Simulation summary

first transition state (TS1) for HF2⁻ attack on Al(OH)F(H2O)-NHAl(OH)2(H2O) (a cluster representing AlN) leading to Al–N bond rupture in water, 3 further explicit waters, etchant at 1 mol/L, a path on which the metal first binds the new group; at this point: Al-F forms and H transfer; B3LYP-D4/C-PCM; Al–N_LG distance (LG: leaving group) 1.918 Å; unsigned wavenumber of the imaginary mode 73 cm-1; Al···F distance for the bond being formed 2.605 Å; ∠(forming bond, bond to LG) 77 °
second transition state for Al–N bond cleavage in Al(OH)2(H2O)-NHAl(OH)2(H2O) (AlN cluster model) by HBr in aqueous solution, 3 further explicit waters, etchant at 1 mol/L, its parts already together, a path on which the metal first binds the new group; at this point: Al-N breaks; B3LYP-D4/C-PCM; Al–N_LG distance (LG: leaving group) 3.220 Å; unsigned wavenumber of the imaginary mode 97 cm-1